Computed values

We ran DFT-PBE on monoclinic Ta4Nb4As3P5 [Pm] and found that its minimum distance from Ta to its nearest neighbors is 2.515 Å and its maximum distance from Ta to its first-shell neighbors is 2.637 Å.
We ran DFT (r2SCAN) on monoclinic Ta5NbC2N4 [Cm] and found that its minimum distance from Ta to its nearest neighbors is 2.047 Å and its maximum distance from Ta to its first-shell neighbors is 2.200 Å.
When monoclinic Li2TaNbO6 [C2] is calculated with DFT-PBE, the minimum distance from Ta to its nearest neighbors is 1.967 Å and the maximum distance from Ta to its first-shell neighbors is 2.061 Å.
We ran DFT-PBEsol on monoclinic Ta3V [P2/m] and found that its minimum distance from Ta to its nearest neighbors is 2.746 Å and its maximum distance from Ta to its first-shell neighbors is 3.324 Å.
When monoclinic TaNbO5 [Cm] is calculated with DFT (r2SCAN), the minimum distance from Ta to its nearest neighbors is 1.844 Å and the maximum distance from Ta to its first-shell neighbors is 2.176 Å.
When monoclinic TaWTiN3 [Cm] is calculated with DFT-PBE, the minimum distance from Ta to its nearest neighbors is 2.172 Å and the maximum distance from Ta to its first-shell neighbors is 2.216 Å.
We ran DFT-PBEsol on hexagonal ordered Ta0.5Nb0.5Co2 [P-6m2] (ε_biax = +1.2% in the (0001) plane) (remark: doubtful) and found that its minimum distance from Ta to its nearest neighbors is 2.726 Å.
When monoclinic TaNb2VO10 [Pm] is calculated with DFT (r2SCAN), the minimum distance from Ta to its nearest neighbors is 1.904 Å and the maximum distance from Ta to its first-shell neighbors is 2.149 Å.
We ran DFT (r2SCAN) on monoclinic Ta2W2CN [P2/m] and found that its minimum distance from Ta to its nearest neighbors is 2.147 Å and its maximum distance from Ta to its first-shell neighbors is 2.158 Å.
We ran DFT (LDA) on monoclinic Ta2O5 [Cm] and found that its minimum distance from Ta to its nearest neighbors is 1.856 Å and its maximum distance from Ta to its first-shell neighbors is 2.245 Å.
We ran DFT-PBEsol on M'-type DyTaO4 (remark: not the ground state) and found that its minimum distance from Ta to its nearest neighbors is 1.879 Å and its maximum distance from Ta to its first-shell neighbors is 2.184 Å.
We ran DFT-PBE on monoclinic TaNb2AsP2 [Cm] and found that its minimum distance from Ta to its nearest neighbors is 2.549 Å and its maximum distance from Ta to its first-shell neighbors is 2.627 Å.
When monoclinic TaNb2VC2 [Cm] is calculated with DFT (r2SCAN), the minimum distance from Ta to its nearest neighbors is 2.147 Å and the maximum distance from Ta to its first-shell neighbors is 2.168 Å.
We ran DFT (r2SCAN) on TiTa2NbN4 [P2/m] and found that its minimum distance from Ta to its nearest neighbors is 2.155 Å and its maximum distance from Ta to its first-shell neighbors is 2.216 Å.
We ran DFT-PBE on monoclinic V2NbTa2C5 [Cm] and found that its minimum distance from Ta to its nearest neighbors is 2.102 Å and its maximum distance from Ta to its first-shell neighbors is 2.316 Å.
When Ta2Nb2VN5 [C2/m] is calculated with DFT-PBEsol, the minimum distance from Ta to its nearest neighbors is 2.108 Å and the maximum distance from Ta to its first-shell neighbors is 2.183 Å.
When monoclinic CaHfTa2O8 [P2] is calculated with DFT-PBE, the minimum distance from Ta to its nearest neighbors is 1.895 Å and the maximum distance from Ta to its first-shell neighbors is 2.067 Å.
We ran DFT (r2SCAN) on Ta3V3B8 [Cm] and found that its minimum distance from Ta to its nearest neighbors is 2.321 Å and its maximum distance from Ta to its first-shell neighbors is 2.441 Å.
When Sr2AlTaO6 [C2/m] is calculated with DFT-PBEsol, the minimum distance from Ta to its nearest neighbors is 1.980 Å and the maximum distance from Ta to its first-shell neighbors is 1.980 Å.